Computed values

With DD-PBE0 on HSE06 geometries, we obtain for Hf incorporated on the Si sublattice neighboring S incorporated on the O sublattice in alpha-quartz SiO2 [P3_221, #154] (charge +1, spin 1/2, about C1 symmetry, nucleus: O with 1 Si at 1.61 Å and 1 Hf at 1.89 Å, 2.9 Å from the atom with the most spin) an isotropic ¹⁷O hyperfine coupling a of -4.65 MHz, an axial ¹⁷O hyperfine coupling b (A∥ = a + 2b) of -2.59 MHz, a quadrupole coupling eQVzz/h of ¹⁷O of -3.01 MHz and a net spin on the atom (in its Voronoi cell) of 0.015 electrons. Calculations on Zr incorporated on the Hf sublattice neighboring an O self-interstitial in hafnium oxide (HfO2) [Pca2_1, #29] (charge +1, spin 1/2, about C1 symmetry, nucleus: O with 3 Hf at 2.06 to 2.15 Å, 2.54 Å from the atom with the most spin) with DD-PBE0 on HSE06 geometries (remark: this charge is never the stable one; the electron may be partly the host's own) yield an isotropic ¹⁷O hyperfine coupling a of -8.25 MHz, an axial ¹⁷O hyperfine coupling b (A∥ = a + 2b) of -6.56 MHz, a quadrupole coupling eQVzz/h of ¹⁷O of 2.44 MHz and a net spin on the atom (in its Voronoi cell) of 0.037 electrons. With r2SCAN on HSE06 geometries, we obtain for interstitial N in wurtzite ZnO [P63mc] (charge 0, spin 1/2, about Cs symmetry, nucleus: O with 1 N at 1.36 Å and 2 Zn at 1.97 Å, 1.36 Å from the atom with the most spin) (remark: in a test radical the isotropic part was over 25% off the all-electron value) an isotropic ¹⁷O hyperfine coupling a of -35.7 MHz and an axial ¹⁷O hyperfine coupling b (A∥ = a + 2b) of -33.8 MHz. With r2SCAN on HSE06 geometries, we obtain for Cl incorporated on the O sublattice neighboring Ga incorporated on the Zr sublattice in monoclinic ZrO2 [P2_1/c, #14] (charge +1, spin 1/2, on the O site with 3 Zr at a mean 2.09 Å, about C1 symmetry, nucleus: O with 1 Ga at 1.89 Å and 2 Zr at 2.10 to 2.13 Å, 2.72 Å from the atom with the most spin) (remark: this charge is never the stable one; in a test radical the isotropic part was over 25% off the all-electron value) an isotropic ¹⁷O hyperfine coupling a of -4.71 MHz and an axial ¹⁷O hyperfine coupling b (A∥ = a + 2b) of -4.63 MHz. Calculations on Hf incorporated on the La sublattice neighboring a vacancy on the O sublattice in hexagonal La2O3 (charge -2, spin 3/2, on the O site with 4 La at a mean 2.39 Å, about C3v symmetry, nucleus: O with 4 La at 2.35 to 2.48 Å, 5.89 Å from the atom with the most spin) with r2SCAN on HSE06 geometries (remark: the ground state is unsure; in a test radical the isotropic part was over 25% off the all-electron value) yield an isotropic ¹⁷O hyperfine coupling a of -2.14 MHz and an axial ¹⁷O hyperfine coupling b (A∥ = a + 2b) of -0.21 MHz. With r2SCAN on HSE06 geometries, we obtain for Re incorporated on the Mg sublattice in rocksalt MgO (charge +3, spin 1, about D4h symmetry, nucleus: O with 6 Mg at 2.03 to 2.13 Å, 4.69 Å from the atom with the most spin, mean of 8 alike) (remark: in a test radical the isotropic part was over 25% off the all-electron value) an isotropic ¹⁷O hyperfine coupling a of -0.26 MHz and an axial ¹⁷O hyperfine coupling b (A∥ = a + 2b) of -0.20 MHz. Calculations on Al incorporated on the Zr sublattice neighboring Ga incorporated on the Hf sublattice in ordered Hf0.5Zr0.5O2 [Pc, #7] (polar orthorhombic phase, Hf and Zr in alternate (001) planes, charge -1, spin 1/2, about C1 symmetry, nucleus: O with 1 Zr at 2.02 Å and 2 Hf at 2.02 to 2.11 Å, 2.82 Å from the atom with the most spin) with DFT-HSE06 (remark: this charge is never the stable one) yield an isotropic ¹⁷O hyperfine coupling a of -3.44 MHz, an axial ¹⁷O hyperfine coupling b (A∥ = a + 2b) of -2.98 MHz, a quadrupole coupling eQVzz/h of ¹⁷O of -1.03 MHz, a field-gradient asymmetry η of 0.83, a net spin on the atom (in its Voronoi cell) of 0.015 electrons and a net s spin on the atom (in its PAW sphere) of 0.001 electrons. With DFT-HSE06, we obtain for F incorporated on the O sublattice neighboring a vacancy on the Hf sublattice in HfSiO4 [I4_1/amd, #141] (charge 0, spin 1/2, about C1 symmetry, nucleus: O with 1 Si at 1.69 Å and 1 Hf at 2.39 Å, with the most spin) (remark: this charge is never the stable one) an isotropic ¹⁷O hyperfine coupling a of -40.0 MHz, an axial ¹⁷O hyperfine coupling b (A∥ = a + 2b) of -131 MHz, a quadrupole coupling eQVzz/h of ¹⁷O of -14.9 MHz, a field-gradient asymmetry η of 0.31, a net spin on the atom (in its Voronoi cell) of 0.894 electrons and a net s spin on the atom (in its PAW sphere) of 0.011 electrons. With DD-PBE0 on HSE06 geometries, we obtain for Mg incorporated on the Al sublattice neighboring Zn incorporated on the Al sublattice in α-Al2O3 [R-3c, #167] (charge -1, spin 1/2, about C1 symmetry, nucleus: O with 3 Al at 1.82 to 1.96 Å and 1 Mg at 2.09 Å, 2.73 Å from the atom with the most spin) (remark: HSE06, which gave the structure, may spread the hole too far) an isotropic ¹⁷O hyperfine coupling a of -7.94 MHz, an axial ¹⁷O hyperfine coupling b (A∥ = a + 2b) of -9.08 MHz and a net spin on the atom (in its Voronoi cell) of 0.050 electrons. With DFT-HSE06, we obtain for Zn incorporated on the Ge sublattice in rutile GeO2 (charge 0, spin 1, about Cs symmetry, nucleus: O with 2 Ge at 1.95 to 1.97 Å and 1 Zn at 2.09 Å, with the most spin) an isotropic ¹⁷O hyperfine coupling a of -28.4 MHz, an axial ¹⁷O hyperfine coupling b (A∥ = a + 2b) of -62.1 MHz, a quadrupole coupling eQVzz/h of ¹⁷O of -11.9 MHz, a field-gradient asymmetry η of 0.52, a net spin on the atom (in its Voronoi cell) of 0.853 electrons and a net s spin on the atom (in its PAW sphere) of 0.013 electrons. Calculations on La incorporated on the Zr sublattice neighboring a H interstitial in ZrSiO4 [I4_1/amd, #141] (charge +2, spin 1, about C1 symmetry, nucleus: O with 1 Si at 1.64 Å and 1 Zr at 2.09 Å, 6.8 Å from the atom with the most spin) with DFT-HSE06 (remark: the defect's images may have set the spin's place) yield an isotropic ¹⁷O hyperfine coupling a of -33.0 MHz, an axial ¹⁷O hyperfine coupling b (A∥ = a + 2b) of -42.3 MHz, a quadrupole coupling eQVzz/h of ¹⁷O of -8.36 MHz, a field-gradient asymmetry η of 0.85, a net spin on the atom (in its Voronoi cell) of 0.517 electrons and a net s spin on the atom (in its PAW sphere) of 0.012 electrons. Calculations on Mn incorporated on the Ti sublattice in tetragonal TiSrO3 [I4/mcm, #140] (charge 0, spin 3/2, about C1 symmetry, nucleus: O with 1 Ti at 1.92 Å, 1 Mn at 1.95 Å and 2 Sr at 2.66 to 2.69 Å, 1.95 Å from the atom with the most spin) with PBEsol on HSE06 geometries (remark: some of the distortion may be the host's own; its structure isn't quite that of the measured centre) yield an isotropic ¹⁷O hyperfine coupling a of 0.55 MHz, an axial ¹⁷O hyperfine coupling b (A∥ = a + 2b) of 1.64 MHz, a quadrupole coupling eQVzz/h of ¹⁷O of -3.11 MHz and a net spin on the atom (in its Voronoi cell) of 0.025 electrons. Calculations on K incorporated on the Ga sublattice in monoclinic Ga2O3 (charge +2, spin 2, on the Ga site with 4 O at a mean 1.84 Å, about C1 symmetry, nucleus: O with 2 Ga at 1.87 to 1.96 Å and 1 K at 2.36 Å, 3.69 Å from the atom with the most spin) with DFT-HSE06 (remark: a lower, rearranged state exists; the ground state is unsure) yield an isotropic ¹⁷O hyperfine coupling a of -15.0 MHz, an axial ¹⁷O hyperfine coupling b (A∥ = a + 2b) of -30.9 MHz, a quadrupole coupling eQVzz/h of ¹⁷O of -13.0 MHz, a field-gradient asymmetry η of 0.72, a net spin on the atom (in its Voronoi cell) of 0.814 electrons and a net s spin on the atom (in its PAW sphere) of 0.013 electrons. Calculations on C incorporated on the B sublattice neighboring O incorporated on the N sublattice in c-BN (charge -1, spin 1/2, about Cs symmetry, nucleus: O with 3 B at 1.46 to 1.52 Å, part of the defect, 2.1 Å from the atom with the most spin) with DD-PBE0 on HSE06 geometries yield an isotropic ¹⁷O hyperfine coupling a of -46.9 MHz, an axial ¹⁷O hyperfine coupling b (A∥ = a + 2b) of -10.7 MHz, a quadrupole coupling eQVzz/h of ¹⁷O of 10.1 MHz and a net spin on the atom (in its Voronoi cell) of 0.056 electrons. With PBEsol on HSE06 geometries, we obtain for Mn incorporated on the Ti sublattice in anatase TiO2 [I4_1/amd, #141] (charge -2, spin 5/2, about D2d symmetry, nucleus: O with 2 Ti at 1.83 to 1.91 Å and 1 Mn at 2.05 Å, 2.05 Å from the atom with the most spin, mean of 4 alike) an isotropic ¹⁷O hyperfine coupling a of -8.70 MHz, an axial ¹⁷O hyperfine coupling b (A∥ = a + 2b) of -0.78 MHz, a quadrupole coupling eQVzz/h of ¹⁷O of -0.99 MHz and a net spin on the atom (in its Voronoi cell) of 0.046 electrons. Calculations on Fe on Y's site in cubic Y2O3 [Ia-3] (charge -2, spin 3/2, on the Y site with 6 O at a mean 2.28 Å, about C1 symmetry, nucleus: O with 3 Y at 2.17 to 2.23 Å, 2.84 Å from the atom with the most spin) with PBEsol on HSE06 geometries yield an isotropic ¹⁷O hyperfine coupling a of -3.02 MHz, an axial ¹⁷O hyperfine coupling b (A∥ = a + 2b) of -1.53 MHz, a quadrupole coupling eQVzz/h of ¹⁷O of -0.77 MHz and a net spin on the atom (in its Voronoi cell) of 0.022 electrons.